Calculated properties

- CuPt-ordered In2PAs in R3m, (11-20) surface, 4.3 Å film: PBE calculated energy gap 1.68 eV
- Ti4Fe5CoGa2 in Amm2: PBE (remark: doubtful) Co–neighbour distance averaged over the 12 closest atoms 2.625 Å